Relaxed structures from a DFT study of interstitial B at the threading edge (a-type) dislocation in SiC (P63mc)

They can include metastable forms and reference structures, such as a clean host or a free molecule. Learned potentials proposed many of the starting structures, and made any amorphous part.

The defect in the perfect supercell (BC240Si240, charge -1), relaxed in r2SCAN:
481
Lattice="15.3883 -15.992 0 15.3883 15.992 0 0 0 10.0766" pbc="T T T"
Si 15.396 -15.979 0.002
Si 16.93 -13.321 -0.001
Si 12.31 -10.664 0
Si 15.387 -10.665 -0.001
Si 18.47 -10.659 0
Si 7.692 -7.994 -0.001
Si 10.771 -7.996 -0.001
Si 16.93 -7.995 -0.001
Si 20.012 -7.991 0
Si 6.148 -5.331 -0.001
Si 9.23 -5.332 -0.001
Si 12.311 -5.333 -0.001
Si 15.392 -5.333 0
Si 18.474 -5.331 0.001
Si 21.562 -5.33 0.003
Si 24.635 -5.329 0.025
Si 4.618 -2.663 0
Si 7.694 -2.665 -0.001
Si 10.772 -2.666 -0.001
Si 13.851 -2.666 0
Si 16.929 -2.665 0
Si 20.004 -2.662 0.002
Si 23.069 -2.656 0.003
Si 3.08 0.002 0
Si 6.156 -0.001 0
Si 9.233 -0.002 0
Si 12.312 -0.003 0.001
Si 15.39 -0.002 0.001
Si 18.467 0 0.001
Si 21.541 0.005 0.003
Si 24.613 0.017 0.005
Si 27.691 -0.007 0.023
Si 4.619 2.67 -0.001
Si 7.696 2.666 0
Si 10.774 2.664 0.001
Si 13.852 2.663 0.001
Si 16.928 2.665 0.001
Si 20.003 2.67 0.001
Si 23.078 2.675 0.001
Si 26.163 2.664 -0.001
Si 6.162 5.335 0.001
Si 9.236 5.326 0.003
Si 12.313 5.323 0.004
Si 15.391 5.324 0.003
Si 18.463 5.333 0.002
Si 21.541 5.334 0.001
Si 24.621 5.329 0
Si 7.705 8.01 0.002
Si 10.772 7.985 0.004
Si 13.859 7.983 0.005
Si 16.923 8.004 0.001
Si 20 8 0
Si 15.38 10.652 0.025
Si 18.451 10.66 0.001
Si 16.942 13.332 0.001
Si 26.066 -2.584 0.09
Si 12.323 10.543 0.092
Si 13.943 13.394 0.086
C 13.849 -13.327 1.886
C 16.929 -13.323 1.887
C 12.31 -10.66 1.887
C 15.389 -10.661 1.887
C 18.469 -10.659 1.887
C 7.692 -7.994 1.888
C 10.771 -7.995 1.887
C 13.851 -7.996 1.887
C 16.93 -7.996 1.888
C 20.011 -7.994 1.889
C 6.152 -5.329 1.887
C 9.232 -5.33 1.887
C 12.311 -5.331 1.887
C 15.391 -5.331 1.888
C 18.47 -5.33 1.888
C 21.55 -5.327 1.888
C 24.628 -5.326 1.893
C 4.616 -2.664 1.887
C 7.694 -2.666 1.888
C 10.772 -2.667 1.888
C 13.851 -2.667 1.888
C 16.929 -2.666 1.889
C 20.006 -2.664 1.889
C 23.082 -2.66 1.889
C 26.154 -2.658 1.922
C 0.004 0.005 1.886
C 3.079 0.003 1.887
C 6.156 0 1.887
C 9.233 -0.002 1.888
C 12.312 -0.003 1.888
C 15.39 -0.002 1.888
C 18.466 0 1.889
C 21.542 0.005 1.889
C 24.616 0.01 1.888
C 27.699 0 1.892
C 4.618 2.667 1.888
C 7.696 2.664 1.889
C 10.773 2.661 1.889
C 13.851 2.661 1.889
C 16.929 2.663 1.889
C 20.004 2.668 1.889
C 23.08 2.672 1.888
C 26.16 2.667 1.887
C 6.159 5.333 1.888
C 9.235 5.328 1.889
C 12.313 5.325 1.889
C 15.391 5.326 1.889
C 18.465 5.332 1.888
C 21.541 5.335 1.888
C 24.62 5.333 1.887
C 7.702 7.998 1.889
C 10.776 7.99 1.891
C 13.853 7.987 1.891
C 16.925 7.996 1.889
C 20.002 7.998 1.888
C 12.314 10.654 1.922
C 15.387 10.664 1.893
C 18.462 10.664 1.886
C 13.856 13.331 1.92
C 16.928 13.329 1.886
Si 15.389 -14.212 2.519
Si 13.849 -11.548 2.514
Si 16.929 -11.546 2.515
Si 9.231 -8.884 2.518
Si 12.31 -8.886 2.518
Si 15.39 -8.886 2.518
Si 18.47 -8.884 2.519
Si 21.55 -8.885 2.52
Si 7.691 -6.218 2.516
Si 10.771 -6.219 2.516
Si 13.85 -6.219 2.516
Si 16.93 -6.218 2.516
Si 20.009 -6.216 2.517
Si 23.084 -6.218 2.517
Si 6.154 -3.555 2.518
Si 9.232 -3.555 2.518
Si 12.311 -3.556 2.518
Si 15.39 -3.556 2.519
Si 18.468 -3.555 2.519
Si 21.543 -3.553 2.522
Si 24.607 -3.561 2.535
Si 1.541 -0.883 2.515
Si 4.617 -0.886 2.515
Si 7.694 -0.888 2.516
Si 10.772 -0.889 2.517
Si 13.851 -0.89 2.517
Si 16.928 -0.888 2.518
Si 20.005 -0.886 2.517
Si 23.078 -0.88 2.518
Si 26.153 -0.865 2.522
Si 29.241 -0.864 2.526
Si 3.079 1.778 2.518
Si 6.156 1.775 2.519
Si 9.234 1.773 2.519
Si 12.312 1.773 2.52
Si 15.39 1.773 2.519
Si 18.466 1.776 2.519
Si 21.543 1.78 2.519
Si 24.616 1.784 2.521
Si 27.698 1.779 2.521
Si 4.619 4.445 2.516
Si 7.696 4.442 2.517
Si 10.774 4.44 2.517
Si 13.852 4.439 2.517
Si 16.929 4.44 2.517
Si 20.003 4.445 2.517
Si 23.08 4.448 2.515
Si 26.158 4.445 2.515
Si 9.235 7.1 2.523
Si 12.314 7.096 2.523
Si 15.391 7.097 2.522
Si 18.463 7.105 2.519
Si 21.54 7.109 2.518
Si 10.762 9.765 2.527
Si 13.862 9.762 2.524
Si 16.929 9.773 2.517
Si 20.001 9.775 2.515
Si 12.309 12.431 2.535
Si 15.405 12.427 2.535
Si 18.466 12.436 2.52
C 15.388 -14.214 4.412
C 13.848 -11.552 4.411
C 16.928 -11.549 4.412
C 9.23 -8.885 4.413
C 12.309 -8.886 4.413
C 15.389 -8.886 4.413
C 18.468 -8.884 4.413
C 21.546 -8.885 4.415
C 7.691 -6.22 4.412
C 10.77 -6.22 4.412
C 13.849 -6.221 4.412
C 16.928 -6.22 4.413
C 20.007 -6.219 4.414
C 23.084 -6.221 4.413
C 6.154 -3.555 4.412
C 9.232 -3.555 4.413
C 12.31 -3.556 4.413
C 15.388 -3.556 4.414
C 18.465 -3.555 4.414
C 21.54 -3.555 4.415
C 24.61 -3.559 4.412
C 1.537 -0.889 4.411
C 4.615 -0.89 4.412
C 7.693 -0.891 4.412
C 10.771 -0.891 4.413
C 13.849 -0.892 4.413
C 16.926 -0.891 4.413
C 20.003 -0.89 4.413
C 23.079 -0.888 4.413
C 26.154 -0.881 4.406
C 29.236 -0.882 4.407
C 3.078 1.777 4.413
C 6.155 1.775 4.413
C 9.232 1.774 4.414
C 12.31 1.773 4.414
C 15.388 1.773 4.414
C 18.465 1.775 4.414
C 21.541 1.777 4.414
C 24.617 1.78 4.414
C 27.696 1.775 4.413
C 4.618 4.442 4.412
C 7.694 4.439 4.413
C 10.771 4.437 4.413
C 13.849 4.437 4.414
C 16.926 4.438 4.413
C 20.002 4.442 4.413
C 23.078 4.444 4.412
C 26.157 4.441 4.412
C 9.232 7.102 4.415
C 12.31 7.101 4.416
C 15.388 7.101 4.415
C 18.463 7.106 4.414
C 21.54 7.108 4.413
C 10.763 9.762 4.41
C 13.853 9.762 4.409
C 16.922 9.77 4.413
C 20 9.773 4.412
C 12.307 12.435 4.415
C 15.394 12.432 4.411
C 18.466 12.437 4.412
Si 13.847 -13.329 5.037
Si 16.928 -13.325 5.035
Si 12.309 -10.663 5.035
Si 15.388 -10.663 5.035
Si 18.468 -10.661 5.036
Si 10.77 -7.997 5.036
Si 13.849 -7.998 5.036
Si 16.928 -7.997 5.036
Si 20.008 -7.996 5.037
Si 6.151 -5.332 5.036
Si 9.23 -5.332 5.036
Si 12.31 -5.333 5.036
Si 15.389 -5.332 5.037
Si 18.468 -5.332 5.037
Si 21.546 -5.331 5.039
Si 24.622 -5.333 5.046
Si 4.616 -2.667 5.035
Si 7.693 -2.667 5.036
Si 10.771 -2.668 5.037
Si 13.849 -2.668 5.037
Si 16.926 -2.667 5.037
Si 20.002 -2.666 5.037
Si 23.075 -2.665 5.038
Si 26.143 -2.658 5.017
Si 0 0.003 5.035
Si 3.078 0 5.035
Si 6.154 -0.001 5.036
Si 9.232 -0.003 5.037
Si 12.31 -0.003 5.037
Si 15.388 -0.003 5.037
Si 18.465 -0.001 5.037
Si 21.54 0.002 5.037
Si 24.615 0.005 5.037
Si 27.695 -0.002 5.043
Si 4.617 2.665 5.036
Si 7.694 2.663 5.037
Si 10.772 2.661 5.037
Si 13.849 2.661 5.038
Si 16.927 2.662 5.037
Si 20.002 2.666 5.037
Si 23.078 2.668 5.037
Si 26.158 2.665 5.037
Si 6.157 5.33 5.037
Si 9.233 5.325 5.038
Si 12.31 5.324 5.039
Si 15.388 5.325 5.038
Si 18.463 5.33 5.037
Si 21.54 5.332 5.036
Si 24.619 5.33 5.036
Si 7.696 7.995 5.039
Si 10.77 7.987 5.039
Si 13.85 7.987 5.038
Si 16.924 7.993 5.038
Si 20.001 7.996 5.036
Si 23.079 7.996 5.036
Si 12.309 10.642 5.019
Si 15.385 10.657 5.045
Si 18.461 10.66 5.037
Si 13.861 13.333 5.016
Si 16.93 13.326 5.036
C 13.848 -13.332 6.926
C 16.93 -13.323 6.924
C 12.31 -10.663 6.925
C 15.389 -10.663 6.925
C 18.469 -10.659 6.925
C 7.692 -7.996 6.925
C 10.771 -7.997 6.925
C 13.85 -7.997 6.925
C 16.93 -7.996 6.926
C 20.01 -7.994 6.926
C 6.151 -5.33 6.926
C 9.231 -5.332 6.925
C 12.311 -5.332 6.926
C 15.39 -5.332 6.926
C 18.47 -5.331 6.927
C 21.553 -5.327 6.929
C 24.644 -5.319 6.931
C 4.619 -2.665 6.924
C 7.694 -2.667 6.925
C 10.772 -2.667 6.925
C 13.85 -2.668 6.926
C 16.927 -2.667 6.926
C 20.003 -2.665 6.926
C 23.073 -2.662 6.926
C 26.118 -2.64 6.881
C 0.005 0.008 6.925
C 3.079 0.002 6.925
C 6.156 -0.001 6.925
C 9.233 -0.002 6.926
C 12.311 -0.003 6.926
C 15.388 -0.003 6.927
C 18.465 -0.001 6.927
C 21.541 0.003 6.927
C 24.613 0.01 6.926
C 27.697 -0.024 6.928
C 4.619 2.667 6.925
C 7.695 2.663 6.926
C 10.772 2.662 6.926
C 13.85 2.661 6.927
C 16.927 2.663 6.926
C 20.003 2.667 6.926
C 23.079 2.671 6.925
C 26.16 2.661 6.926
C 6.16 5.333 6.927
C 9.234 5.326 6.927
C 12.312 5.325 6.928
C 15.39 5.325 6.927
C 18.463 5.332 6.927
C 21.541 5.334 6.926
C 24.62 5.33 6.926
C 7.702 8 6.929
C 10.771 7.985 6.927
C 13.853 7.984 6.927
C 16.921 7.998 6.927
C 20 7.998 6.925
C 12.311 10.616 6.886
C 15.366 10.672 6.93
C 18.457 10.664 6.928
C 16.936 13.329 6.924
C 13.891 13.351 6.879
Si 26.233 -4.397 7.53
Si 27.699 -1.862 7.525
Si 24.608 -1.766 7.537
Si 29.228 0.875 7.55
Si 12.312 8.868 7.539
Si 13.778 11.595 7.529
Si 15.401 14.223 7.534
Si 12.31 -12.442 7.555
Si 15.387 -12.442 7.556
Si 18.469 -12.435 7.556
Si 10.771 -9.774 7.557
Si 13.849 -9.775 7.557
Si 16.928 -9.774 7.557
Si 20.009 -9.77 7.558
Si 9.231 -7.109 7.557
Si 12.311 -7.109 7.557
Si 15.39 -7.109 7.557
Si 18.47 -7.108 7.558
Si 21.551 -7.105 7.557
Si 4.61 -4.442 7.557
Si 7.691 -4.443 7.557
Si 10.771 -4.444 7.557
Si 13.85 -4.444 7.558
Si 16.93 -4.443 7.558
Si 20.011 -4.441 7.559
Si 23.102 -4.439 7.553
Si 3.083 -1.776 7.555
Si 6.157 -1.778 7.556
Si 9.233 -1.779 7.557
Si 12.311 -1.78 7.558
Si 15.389 -1.779 7.558
Si 18.465 -1.777 7.558
Si 21.538 -1.775 7.558
Si 1.542 0.895 7.555
Si 4.619 0.89 7.557
Si 7.695 0.887 7.558
Si 10.772 0.886 7.558
Si 13.85 0.885 7.559
Si 16.927 0.887 7.559
Si 20.002 0.891 7.559
Si 23.078 0.897 7.558
Si 26.166 0.878 7.551
Si 12.312 3.549 7.559
Si 15.389 3.549 7.559
Si 6.158 3.555 7.558
Si 9.234 3.55 7.558
Si 18.464 3.555 7.559
Si 21.541 3.558 7.558
Si 24.621 3.552 7.557
Si 7.7 6.223 7.559
Si 10.772 6.212 7.559
Si 13.853 6.211 7.56
Si 16.924 6.221 7.559
Si 20.001 6.222 7.558
Si 23.081 6.22 7.558
Si 9.245 8.898 7.552
Si 15.38 8.895 7.551
Si 18.46 8.886 7.556
Si 21.54 8.885 7.557
Si 16.908 11.55 7.551
B 12.308 12.453 9.019
C 12.31 -12.442 9.449
C 15.385 -12.446 9.45
C 27.699 -1.859 9.446
C 3.082 -1.774 9.449
C 24.596 -1.756 9.442
C 1.542 0.895 9.45
C 26.165 0.874 9.45
C 29.227 0.866 9.45
C 12.316 8.854 9.442
C 15.375 8.896 9.449
C 13.772 11.602 9.45
C 15.411 14.23 9.439
C 18.469 -12.435 9.45
C 10.772 -9.773 9.451
C 13.85 -9.774 9.451
C 16.928 -9.774 9.452
C 20.01 -9.768 9.452
C 9.232 -7.108 9.451
C 12.311 -7.109 9.451
C 15.391 -7.109 9.451
C 18.472 -7.107 9.452
C 21.554 -7.102 9.452
C 4.604 -4.44 9.451
C 7.689 -4.442 9.451
C 10.771 -4.443 9.452
C 13.852 -4.444 9.452
C 16.933 -4.443 9.452
C 20.019 -4.439 9.454
C 23.116 -4.43 9.453
C 26.248 -4.384 9.453
C 6.156 -1.777 9.45
C 9.233 -1.779 9.451
C 12.311 -1.779 9.452
C 15.39 -1.779 9.452
C 18.466 -1.777 9.452
C 21.54 -1.772 9.452
C 4.618 0.892 9.451
C 7.695 0.889 9.452
C 10.773 0.887 9.453
C 13.851 0.886 9.453
C 16.928 0.887 9.453
C 20.003 0.893 9.453
C 23.078 0.899 9.452
C 12.313 3.549 9.453
C 15.39 3.55 9.452
C 6.159 3.558 9.451
C 9.234 3.552 9.452
C 18.464 3.556 9.452
C 21.541 3.559 9.451
C 24.623 3.551 9.451
C 7.704 6.229 9.454
C 10.774 6.214 9.454
C 13.854 6.212 9.454
C 16.923 6.225 9.454
C 20.001 6.224 9.452
C 23.081 6.22 9.452
C 9.258 8.905 9.451
C 18.46 8.888 9.45
C 21.54 8.885 9.451
C 16.897 11.558 9.451
Si 13.843 -13.331 10.075
Si 13.851 -7.996 10.075

The defect in the perfect supercell (BC240Si240, charge -1), relaxed in r2SCAN:
481
Lattice="15.3883 -15.992 0 15.3883 15.992 0 0 0 10.0766" pbc="T T T"
Si 13.818 -13.296 0.026
Si 16.904 -13.342 0.002
Si 15.385 -10.655 0
Si 12.302 -10.646 0.006
Si 7.695 -7.996 0
Si 10.769 -7.99 0.002
Si 13.851 -7.995 0.001
Si 16.927 -7.998 -0.001
Si 12.311 -5.328 -0.001
Si 24.624 -5.328 -0.001
Si 20.005 -2.667 0
Si 23.083 -2.667 0.002
Si 26.157 -2.665 0.003
Si 3.114 -0.01 0.009
Si 18.464 0 -0.001
Si 21.538 0.001 0.002
Si 24.607 0.002 0.006
Si 27.658 0.017 0.025
Si 20.003 2.665 0.001
Si 23.077 2.666 0.004
Si 26.151 2.672 0.011
Si 21.543 5.33 0.001
Si 24.617 5.337 0.004
Si 20.007 7.991 -0.001
Si 16.957 13.302 0.012
Si 13.849 13.353 0.005
Si 30.642 0.095 0.116
C 13.84 -13.317 1.909
C 16.915 -13.336 1.886
C 12.307 -10.654 1.894
C 15.384 -10.658 1.887
C 18.462 -10.664 1.883
C 7.694 -7.996 1.888
C 10.77 -7.992 1.889
C 13.848 -7.993 1.889
C 16.927 -7.995 1.886
C 20.004 -7.997 1.885
C 6.159 -5.333 1.886
C 9.234 -5.33 1.887
C 12.311 -5.329 1.887
C 15.389 -5.33 1.887
C 18.466 -5.331 1.887
C 21.543 -5.331 1.887
C 24.622 -5.331 1.887
C 4.626 -2.672 1.88
C 7.698 -2.666 1.885
C 10.774 -2.665 1.886
C 13.85 -2.665 1.886
C 16.927 -2.665 1.887
C 20.004 -2.666 1.888
C 23.08 -2.665 1.889
C 26.156 -2.663 1.889
C 3.079 -0.003 1.889
C 6.159 -0.001 1.88
C 9.236 0 1.884
C 12.312 0 1.886
C 15.388 0 1.887
C 18.464 0 1.888
C 21.54 0 1.89
C 24.615 0.001 1.895
C 27.689 0.003 1.91
C 30.762 0.005 1.944
C 4.617 2.666 1.88
C 7.694 2.665 1.883
C 10.772 2.666 1.885
C 13.849 2.665 1.886
C 16.926 2.665 1.887
C 20.003 2.665 1.889
C 23.079 2.666 1.891
C 26.152 2.671 1.898
C 6.154 5.331 1.884
C 9.232 5.331 1.885
C 12.31 5.33 1.886
C 15.388 5.33 1.887
C 18.465 5.329 1.887
C 21.543 5.329 1.889
C 24.619 5.334 1.891
C 7.694 7.996 1.885
C 10.772 7.997 1.886
C 13.849 7.995 1.885
C 16.928 7.995 1.885
C 20.007 7.993 1.886
C 12.313 10.664 1.886
C 15.39 10.659 1.882
C 18.47 10.656 1.883
C 13.851 13.34 1.889
C 16.931 13.323 1.89
Si 15.378 -14.19 2.55
Si 16.919 -11.553 2.513
Si 13.847 -11.544 2.53
Si 9.232 -8.882 2.518
Si 12.308 -8.878 2.52
Si 15.387 -8.881 2.514
Si 18.465 -8.884 2.513
Si 21.543 -8.884 2.512
Si 7.694 -6.22 2.518
Si 10.772 -6.217 2.518
Si 13.848 -6.218 2.519
Si 16.928 -6.221 2.518
Si 20.004 -6.222 2.517
Si 23.083 -6.221 2.518
Si 6.16 -3.557 2.515
Si 9.234 -3.552 2.517
Si 12.311 -3.553 2.516
Si 15.388 -3.553 2.517
Si 18.465 -3.554 2.516
Si 21.542 -3.553 2.518
Si 24.619 -3.553 2.515
Si 1.55 -0.9 2.523
Si 4.621 -0.9 2.511
Si 7.698 -0.891 2.514
Si 10.772 -0.889 2.516
Si 13.85 -0.889 2.517
Si 16.926 -0.89 2.518
Si 20.003 -0.89 2.52
Si 23.077 -0.89 2.523
Si 26.154 -0.892 2.531
Si 3.078 1.779 2.495
Si 6.155 1.777 2.511
Si 9.233 1.777 2.512
Si 12.31 1.778 2.516
Si 15.387 1.777 2.516
Si 18.464 1.777 2.518
Si 21.541 1.777 2.519
Si 24.616 1.78 2.524
Si 27.689 1.784 2.525
Si 4.616 4.44 2.513
Si 7.692 4.441 2.515
Si 10.771 4.441 2.516
Si 13.848 4.442 2.517
Si 16.926 4.441 2.518
Si 20.003 4.441 2.519
Si 23.082 4.442 2.521
Si 26.155 4.446 2.526
Si 9.233 7.11 2.515
Si 12.311 7.108 2.513
Si 15.388 7.109 2.515
Si 18.467 7.107 2.514
Si 21.544 7.108 2.518
Si 10.772 9.772 2.517
Si 13.851 9.771 2.515
Si 16.928 9.771 2.515
Si 20.009 9.768 2.515
Si 12.308 12.445 2.513
Si 15.388 12.437 2.498
Si 18.477 12.436 2.51
Si 29.212 -0.897 2.558
C 15.386 -14.22 4.448
C 13.845 -11.549 4.423
C 16.924 -11.546 4.407
C 9.232 -8.884 4.414
C 12.308 -8.882 4.415
C 15.386 -8.884 4.412
C 18.465 -8.883 4.409
C 21.542 -8.884 4.409
C 7.695 -6.22 4.413
C 10.771 -6.218 4.413
C 13.848 -6.218 4.413
C 16.926 -6.219 4.412
C 20.003 -6.22 4.412
C 23.081 -6.22 4.412
C 6.155 -3.556 4.412
C 9.234 -3.554 4.411
C 12.31 -3.554 4.411
C 15.388 -3.554 4.412
C 18.464 -3.555 4.412
C 21.541 -3.554 4.413
C 24.617 -3.554 4.413
C 1.543 -0.895 4.425
C 4.629 -0.897 4.398
C 7.699 -0.891 4.408
C 10.773 -0.89 4.411
C 13.849 -0.889 4.412
C 16.925 -0.889 4.413
C 20.002 -0.889 4.414
C 23.078 -0.89 4.417
C 26.154 -0.89 4.423
C 3.076 1.781 4.395
C 6.155 1.776 4.407
C 9.232 1.776 4.409
C 12.31 1.776 4.411
C 15.387 1.776 4.412
C 18.463 1.776 4.413
C 21.54 1.776 4.415
C 24.617 1.777 4.419
C 27.693 1.777 4.424
C 4.615 4.443 4.409
C 7.692 4.441 4.41
C 10.77 4.441 4.411
C 13.848 4.441 4.412
C 16.925 4.441 4.413
C 20.003 4.441 4.414
C 23.081 4.441 4.416
C 26.157 4.443 4.42
C 9.231 7.107 4.41
C 12.308 7.106 4.41
C 15.387 7.106 4.411
C 18.465 7.105 4.411
C 21.544 7.105 4.413
C 10.768 9.77 4.411
C 13.846 9.77 4.41
C 16.926 9.77 4.41
C 20.008 9.767 4.41
C 12.302 12.434 4.408
C 15.381 12.432 4.398
C 18.476 12.427 4.398
C 29.235 -0.891 4.452
Si 16.933 -13.315 5.022
Si 12.305 -10.657 5.042
Si 15.386 -10.659 5.038
Si 18.465 -10.658 5.032
Si 7.693 -7.996 5.037
Si 10.77 -7.994 5.038
Si 13.848 -7.995 5.037
Si 16.926 -7.997 5.035
Si 20.004 -7.996 5.034
Si 6.156 -5.331 5.036
Si 9.232 -5.33 5.036
Si 12.31 -5.33 5.037
Si 15.387 -5.331 5.036
Si 18.465 -5.331 5.036
Si 21.542 -5.331 5.036
Si 24.619 -5.331 5.036
Si 4.615 -2.667 5.044
Si 7.694 -2.667 5.035
Si 10.771 -2.666 5.035
Si 13.849 -2.666 5.036
Si 16.926 -2.666 5.036
Si 20.003 -2.667 5.037
Si 23.079 -2.667 5.038
Si 26.155 -2.668 5.04
Si 3.104 0.001 5.005
Si 6.162 -0.002 5.03
Si 9.235 -0.001 5.033
Si 12.31 -0.001 5.035
Si 15.387 -0.001 5.036
Si 18.463 -0.001 5.037
Si 21.54 -0.001 5.039
Si 24.614 0 5.042
Si 4.617 2.666 5.029
Si 7.694 2.665 5.033
Si 10.77 2.664 5.034
Si 13.848 2.664 5.035
Si 16.925 2.665 5.036
Si 20.002 2.665 5.038
Si 23.078 2.665 5.041
Si 26.154 2.667 5.045
Si 6.154 5.331 5.033
Si 9.231 5.33 5.034
Si 12.309 5.33 5.035
Si 15.386 5.33 5.035
Si 18.464 5.33 5.036
Si 21.542 5.33 5.038
Si 24.618 5.332 5.04
Si 7.693 7.995 5.035
Si 10.77 7.994 5.035
Si 13.847 7.993 5.034
Si 16.926 7.993 5.035
Si 20.006 7.992 5.035
Si 12.306 10.657 5.034
Si 15.386 10.656 5.031
Si 18.47 10.654 5.032
Si 13.84 13.311 5.026
Si 16.937 13.298 5.007
Si 13.839 -13.325 5.053
Si 0.008 -0.009 5.068
Si 27.689 0.004 5.054
C 13.834 -13.31 6.941
C 16.934 -13.3 6.913
C 12.303 -10.652 6.929
C 15.386 -10.66 6.927
C 18.467 -10.654 6.921
C 7.693 -7.995 6.926
C 10.769 -7.991 6.927
C 13.849 -7.994 6.926
C 16.927 -7.995 6.924
C 20.006 -7.994 6.924
C 6.154 -5.33 6.924
C 9.233 -5.329 6.924
C 12.31 -5.33 6.925
C 15.388 -5.33 6.925
C 18.465 -5.331 6.925
C 21.543 -5.33 6.924
C 24.62 -5.33 6.925
C 4.593 -2.653 6.931
C 7.693 -2.665 6.923
C 10.773 -2.666 6.924
C 13.85 -2.665 6.925
C 16.927 -2.666 6.925
C 20.003 -2.666 6.926
C 23.081 -2.665 6.927
C 26.159 -2.664 6.929
C 3.143 0.016 6.875
C 6.176 -0.002 6.917
C 9.24 -0.001 6.922
C 12.313 -0.001 6.923
C 15.388 -0.001 6.925
C 18.463 -0.001 6.926
C 21.538 0 6.928
C 24.61 0.001 6.93
C 27.676 0.005 6.94
C 4.624 2.674 6.92
C 7.697 2.666 6.922
C 10.773 2.665 6.923
C 13.849 2.664 6.924
C 16.926 2.664 6.925
C 20.002 2.664 6.927
C 23.078 2.666 6.93
C 26.153 2.67 6.936
C 6.157 5.334 6.922
C 9.233 5.331 6.923
C 12.309 5.329 6.924
C 15.387 5.329 6.924
C 18.465 5.328 6.925
C 21.543 5.329 6.926
C 24.617 5.333 6.929
C 7.695 7.998 6.924
C 10.771 7.994 6.924
C 13.847 7.992 6.924
C 16.927 7.991 6.924
C 20.008 7.989 6.924
C 15.385 10.649 6.923
C 18.477 10.643 6.919
C 12.306 10.656 6.923
C 13.831 13.307 6.916
C 16.945 13.261 6.878
C 30.748 0.017 7.036
Si 1.664 0.926 7.468
Si 4.655 0.896 7.542
Si 16.94 11.512 7.545
Si 15.418 14.09 7.474
Si 12.298 -12.421 7.569
Si 15.379 -12.432 7.564
Si 18.48 -12.423 7.554
Si 10.766 -9.766 7.56
Si 13.846 -9.77 7.559
Si 16.926 -9.771 7.555
Si 20.006 -9.771 7.554
Si 9.231 -7.104 7.558
Si 12.309 -7.105 7.558
Si 15.388 -7.106 7.557
Si 18.466 -7.107 7.557
Si 21.544 -7.106 7.556
Si 4.614 -4.434 7.553
Si 7.693 -4.441 7.554
Si 10.771 -4.442 7.556
Si 13.849 -4.442 7.556
Si 16.927 -4.443 7.556
Si 20.004 -4.443 7.556
Si 23.081 -4.443 7.557
Si 26.159 -4.443 7.556
Si 6.146 -1.78 7.552
Si 9.232 -1.777 7.555
Si 12.311 -1.777 7.556
Si 15.388 -1.777 7.556
Si 18.465 -1.777 7.557
Si 21.542 -1.777 7.559
Si 24.618 -1.775 7.561
Si 27.691 -1.77 7.565
Si 3.009 -1.737 7.577
Si 7.705 0.887 7.553
Si 10.775 0.888 7.554
Si 13.85 0.888 7.556
Si 16.926 0.888 7.556
Si 20.001 0.888 7.558
Si 23.074 0.889 7.561
Si 26.139 0.892 7.568
Si 29.185 0.919 7.58
Si 6.16 3.56 7.554
Si 9.234 3.555 7.554
Si 12.31 3.553 7.556
Si 15.387 3.553 7.556
Si 18.464 3.553 7.558
Si 21.541 3.554 7.56
Si 24.614 3.558 7.564
Si 7.695 6.221 7.554
Si 10.771 6.218 7.555
Si 13.848 6.217 7.555
Si 16.926 6.216 7.556
Si 20.005 6.216 7.557
Si 23.079 6.221 7.559
Si 9.233 8.885 7.557
Si 12.31 8.882 7.557
Si 15.386 8.876 7.557
Si 18.472 8.874 7.556
Si 21.543 8.886 7.557
Si 13.844 11.531 7.556
B 0.753 -0.432 8.559
C 18.451 -12.454 9.445
C 16.927 -9.775 9.449
C 20.003 -9.778 9.449
C 21.544 -7.108 9.45
C 4.624 -4.45 9.447
C 7.698 -4.443 9.449
C 6.166 -1.778 9.446
C 9.238 -1.776 9.449
C 12.313 -1.776 9.45
C 1.538 0.828 9.425
C 4.637 0.883 9.437
C 7.704 0.889 9.446
C 10.777 0.889 9.448
C 13.851 0.888 9.45
C 6.153 3.554 9.448
C 9.234 3.556 9.449
C 12.311 3.554 9.45
C 7.695 6.219 9.448
C 10.773 6.221 9.449
C 13.85 6.219 9.449
C 16.926 6.218 9.45
C 18.471 8.876 9.449
C 16.945 11.535 9.44
C 13.859 11.573 9.447
C 15.444 14.254 9.431
C 12.293 -12.416 9.462
C 15.375 -12.44 9.456
C 10.766 -9.764 9.455
C 13.846 -9.77 9.453
C 9.232 -7.104 9.452
C 12.311 -7.105 9.453
C 15.39 -7.106 9.451
C 18.467 -7.108 9.451
C 10.774 -4.441 9.45
C 13.851 -4.442 9.45
C 16.928 -4.443 9.45
C 20.006 -4.443 9.451
C 23.084 -4.442 9.451
C 26.164 -4.439 9.45
C 3.101 -1.787 9.464
C 15.39 -1.777 9.451
C 18.466 -1.777 9.451
C 21.543 -1.777 9.454
C 24.62 -1.774 9.454
C 27.698 -1.759 9.458
C 16.927 0.888 9.451
C 20.001 0.888 9.452
C 23.073 0.89 9.455
C 26.135 0.896 9.461
C 29.166 0.933 9.48
C 15.388 3.554 9.451
C 18.465 3.553 9.452
C 21.54 3.554 9.454
C 24.614 3.559 9.458
C 20.006 6.215 9.451
C 23.08 6.22 9.453
C 9.235 8.886 9.451
C 12.315 8.891 9.451
C 15.389 8.887 9.451
C 21.546 8.882 9.451
Si 18.461 -10.667 10.071
Si 20.006 -8 10.075
Si 6.159 -5.332 10.074
Si 9.234 -5.329 10.075
Si 15.39 -5.33 10.075
Si 18.467 -5.331 10.075
Si 21.545 -5.331 10.075
Si 4.636 -2.677 10.071
Si 7.698 -2.667 10.073
Si 10.774 -2.665 10.074
Si 13.851 -2.666 10.075
Si 16.928 -2.666 10.075
Si 6.17 -0.003 10.068
Si 9.239 0.001 10.073
Si 12.313 0.001 10.074
Si 15.389 0.001 10.075
Si 4.611 2.656 10.071
Si 7.695 2.665 10.072
Si 10.772 2.665 10.073
Si 13.849 2.665 10.074
Si 16.926 2.665 10.075
Si 6.155 5.331 10.073
Si 9.234 5.333 10.073
Si 12.311 5.333 10.074
Si 15.388 5.331 10.074
Si 18.465 5.331 10.075
Si 7.695 7.995 10.074
Si 10.775 7.998 10.075
Si 13.851 7.997 10.075
Si 16.928 7.995 10.074
Si 12.317 10.672 10.074
Si 15.396 10.672 10.073
Si 18.479 10.651 10.071
